Calculated properties

tetragonal ZnHgBr₄ [#88] by r²SCAN+rVV10 => electron density of states mass 0.31 m_e, effective density of conduction states at 300 K 4.2e+18 per cm³, distance to the next conduction band 0.90 eV, hole mass 1.7 m_e, hole density of states mass 3.3 m_e, effective density of valence states at 300 K 1.5e+20 per cm³
monoclinic Na₆H₅Cl [#12] by r2SCAN => electron density of states mass 1.1 m_e, effective density of conduction states at 300 K 2.7e+19 per cm³, distance to the next conduction band 0.54 eV, hole mass 2.4 m_e, hole density of states mass 5.3 m_e, effective density of valence states at 300 K 3e+20 per cm³
monoclinic BaGeTe₃ [#12] by r²SCAN+rVV10 => electron density of states mass 0.84 m_e, effective density of conduction states at 300 K 1.9e+19 per cm³, distance to the next conduction band 0.00 eV, hole mass 0.53 m_e, hole density of states mass 0.75 m_e, effective density of valence states at 300 K 1.6e+19 per cm³
orthorhombic AlH₃ (aluminum hydride) [#58] by r2SCAN => electron density of states mass 0.96 m_e, effective density of conduction states at 300 K 2.4e+19 per cm³, distance to the next conduction band 0.46 eV, hole mass 0.88 m_e, hole density of states mass 2.2 m_e, effective density of valence states at 300 K 8.1e+19 per cm³
C16H30Al2N2O2 [P-1] by r²SCAN+rVV10 => electron density of states mass 3.8 m_e, effective density of conduction states at 300 K 1.9e+20 per cm³, distance to the next conduction band 0.13 eV, hole mass 5.0 m_e, hole density of states mass 4.6 m_e, effective density of valence states at 300 K 2.5e+20 per cm³
orthorhombic RbGe₂Br₅ [#63] by r²SCAN+rVV10 => electron density of states mass 1.3 m_e, effective density of conduction states at 300 K 3.5e+19 per cm³, distance to the next conduction band 0.03 eV, hole mass 0.54 m_e, hole density of states mass 1.6 m_e, effective density of valence states at 300 K 5e+19 per cm³
orthorhombic MgV₂O₆ (magnesium metavanadate) [#38] by r2SCAN => electron density of states mass 3.2 m_e, effective density of conduction states at 300 K 1.4e+20 per cm³, distance to the next conduction band 0.56 eV, hole mass 3.5 m_e, hole density of states mass 10 m_e, effective density of valence states at 300 K 8.2e+20 per cm³
monoclinic K₂Rb₃IO₆ [#12] by r2SCAN => electron density of states mass 0.48 m_e, effective density of conduction states at 300 K 8.4e+18 per cm³, distance to the next conduction band 3.07 eV, hole mass 9.9 m_e, hole density of states mass 23 m_e, effective density of valence states at 300 K 2.8e+21 per cm³
La10S19 [P42/n] by r2SCAN => electron density of states mass 0.48 m_e, effective density of conduction states at 300 K 8.2e+18 per cm³, distance to the next conduction band 0.22 eV, hole mass 2.1 m_e, hole density of states mass 3.7 m_e, effective density of valence states at 300 K 1.8e+20 per cm³
Ta2O5 [C2/m] by r2SCAN => electron density of states mass 0.87 m_e, effective density of conduction states at 300 K 2e+19 per cm³, distance to the next conduction band 0.88 eV, hole mass 1.5 m_e, hole density of states mass 1.6 m_e, effective density of valence states at 300 K 4.9e+19 per cm³
triclinic Tl₂U₃O₂₀I₄ [#2] by r2SCAN => electron density of states mass 23 m_e, effective density of conduction states at 300 K 2.8e+21 per cm³, distance to the next conduction band 0.00 eV, hole mass 7.2 m_e, hole density of states mass 7.3 m_e, effective density of valence states at 300 K 5e+20 per cm³
tetragonal Ba₂TeS [#123] by r²SCAN+rVV10 => electron density of states mass 0.54 m_e, effective density of conduction states at 300 K 1e+19 per cm³, distance to the next conduction band 0.00 eV, hole mass 0.66 m_e, hole density of states mass 1.4 m_e, effective density of valence states at 300 K 4.3e+19 per cm³
orthorhombic CsCmMo₂O₈ [#49] by r2SCAN => electron density of states mass 4.2 m_e, effective density of conduction states at 300 K 2.2e+20 per cm³, distance to the next conduction band of its spin 0.02 eV, hole mass 12 m_e, hole density of states mass 10 m_e, effective density of valence states at 300 K 8.1e+20 per cm³
normal spinel magnesium orthostannate by r2SCAN => electron density of states mass 0.31 m_e, effective density of conduction states at 300 K 4.4e+18 per cm³, distance to the next conduction band 2.06 eV, hole mass 2.4 m_e, hole density of states mass 7.9 m_e, effective density of valence states at 300 K 5.5e+20 per cm³
rhombohedral Pu₃CeLi₄S₈ [#166] by r2SCAN => electron density of states mass 17 m_e, effective density of conduction states at 300 K 1.7e+21 per cm³, distance to the next conduction band of its spin 0.00 eV, hole density of states mass 15 m_e, effective density of valence states at 300 K 1.5e+21 per cm³, distance to the next valence band of its spin 0.45 eV
monoclinic PtCu₂Ho₂Ba₃O₁₀ [#12] by r2SCAN => electron density of states mass 22 m_e, effective density of conduction states at 300 K 2.6e+21 per cm³, distance to the next conduction band of its spin 1.18 eV, hole mass 6.4 m_e, hole density of states mass 5.5 m_e, effective density of valence states at 300 K 3.3e+20 per cm³